Computed values

FeAsS (Pmn2_1) was studied in r2SCAN meta-GGA, where its main component Vzz of the EFG tensor at Fe equals -8.72 ×10²¹ V/m², its EFG asymmetry parameter η at the Fe site equals 0.56, its main component Vzz of the EFG tensor at As equals 22.6 ×10²¹ V/m², its EFG asymmetry parameter η at the As site equals 0.81, its As quadrupolar coupling magnitude equals 170 MHz and its frequency of the uppermost As NQR line equals 93.7 MHz. Within r²SCAN+rVV10, NdSI (R-3m) is found to have a main component Vzz of the EFG tensor at S of -0.80 ×10²¹ V/m², an EFG asymmetry parameter η at the S site of 0.00, a S quadrupolar coupling magnitude of 1.34 MHz, a frequency of the uppermost S NQR line of 0.672 MHz, a main component Vzz of the EFG tensor at I of -2.90 ×10²¹ V/m² and an EFG asymmetry parameter η at the I site of 0.00. Within r²SCAN+rVV10, AgV4Te8 (F-43m) is found to have a main component Vzz of the EFG tensor at Ag of 0.00 ×10²¹ V/m², a main component Vzz of the EFG tensor at V of 0.19 ×10²¹ V/m², an EFG asymmetry parameter η at the V site of 0.00, a V quadrupolar coupling magnitude of 0.234 MHz and a frequency of the uppermost V NQR line of 0.050 MHz. Ta3Ga2N (P4_132) was studied in r2SCAN meta-GGA, where its main component Vzz of the EFG tensor at Ta equals 26.4 ×10²¹ V/m², its EFG asymmetry parameter η at the Ta site equals 0.65, its Ta quadrupolar coupling magnitude equals 2025 MHz, its frequency of the uppermost Ta NQR line equals 415 MHz, its main component Vzz of the EFG tensor at Ga equals -4.42 ×10²¹ V/m² and its EFG asymmetry parameter η at the Ga site equals 0.00. Within r2SCAN meta-GGA, Mg6In2Ga (P-62m) is found to have a main component Vzz of the EFG tensor at In of 14.3 ×10²¹ V/m², an EFG asymmetry parameter η at the In site of 0.00, an In quadrupolar coupling magnitude of 267 MHz, a frequency of the uppermost In NQR line of 44.6 MHz, a main component Vzz of the EFG tensor at Ga of 6.42 ×10²¹ V/m² and an EFG asymmetry parameter η at the Ga site of 0.00. Within r2SCAN meta-GGA, Mg6AuGa2 (Immm) is found to have a main component Vzz of the EFG tensor at Ga of -0.76 ×10²¹ V/m², an EFG asymmetry parameter η at the Ga site of 0.43, a Ga quadrupolar coupling magnitude of 3.14 MHz and a frequency of the uppermost Ga NQR line of 1.62 MHz. Within r2SCAN meta-GGA, RhIrPt (I4mm) is found to have a main component Vzz of the EFG tensor at Rh of -1.57 ×10²¹ V/m² and an EFG asymmetry parameter η at the Rh site of 0.00. CrZnAl2 (I4/mmm) was studied in r2SCAN meta-GGA, where its main component Vzz of the EFG tensor at Cr equals 2.93 ×10²¹ V/m², its EFG asymmetry parameter η at the Cr site equals 0.98, its Cr quadrupolar coupling magnitude equals 10.6 MHz, its frequency of the uppermost Cr NQR line equals 6.10 MHz, its main component Vzz of the EFG tensor at Zn equals 4.41 ×10²¹ V/m² and its EFG asymmetry parameter η at the Zn site equals 0.29. Within r2SCAN meta-GGA, FeSn2 (C2/m) is found to have a main component Vzz of the EFG tensor at Fe of 4.12 ×10²¹ V/m² and an EFG asymmetry parameter η at the Fe site of 0.34. HgSb2 (I4_1/amd) was studied in r²SCAN+rVV10, where its main component Vzz of the EFG tensor at Sb equals -11.9 ×10²¹ V/m², its EFG asymmetry parameter η at the Sb site equals 0.33, its Sb quadrupolar coupling magnitude equals 156 MHz and its frequency of the uppermost Sb NQR line equals 45.9 MHz. Within r²SCAN+rVV10, tetragonal TlSe (I4/mcm) is found to have a main component Vzz of the EFG tensor at Se of -24.7 ×10²¹ V/m² and an EFG asymmetry parameter η at the Se site of 0.41. Within r2SCAN meta-GGA, LaPt2GeSb (P2_1/m) is found to have a main component Vzz of the EFG tensor at La of -3.98 ×10²¹ V/m², an EFG asymmetry parameter η at the La site of 0.39, a La quadrupolar coupling magnitude of 19.8 MHz, a frequency of the uppermost La NQR line of 4.18 MHz, a main component Vzz of the EFG tensor at Ge of -6.03 ×10²¹ V/m² and an EFG asymmetry parameter η at the Ge site of 0.19. LaAg4In8 (I4/mmm) was studied in r2SCAN meta-GGA, where its main component Vzz of the EFG tensor at Ag equals 1.46 ×10²¹ V/m² and its EFG asymmetry parameter η at the Ag site equals 0.97. Within r2SCAN meta-GGA, Cu5O2(PO4)2 (P-1) is found to have a main component Vzz of the EFG tensor at P of -2.42 ×10²¹ V/m² and an EFG asymmetry parameter η at the P site of 0.95. Sr2Pd3Sb2As (Immm) was studied in r2SCAN meta-GGA, where its main component Vzz of the EFG tensor at As equals 17.7 ×10²¹ V/m², its EFG asymmetry parameter η at the As site equals 0.30, its As quadrupolar coupling magnitude equals 133 MHz and its frequency of the uppermost As NQR line equals 67.6 MHz. Within r2SCAN meta-GGA, CaY2BiO6 (R3) is found to have a main component Vzz of the EFG tensor at Ca of 1.79 ×10²¹ V/m², an EFG asymmetry parameter η at the Ca site of 0.00, a Ca quadrupolar coupling magnitude of 1.77 MHz, a frequency of the uppermost Ca NQR line of 0.379 MHz, a main component Vzz of the EFG tensor at Bi of -2.85 ×10²¹ V/m² and an EFG asymmetry parameter η at the Bi site of 0.00.